TaMn3Pd12 in P4/mmm, #123 / r2SCAN / shear elastic modulus: 71 GPa / Young's modulus: 187 GPa
ScPdIn in P-62m, #189 / r2SCAN / shear elastic modulus: 35 GPa / Young's modulus: 94 GPa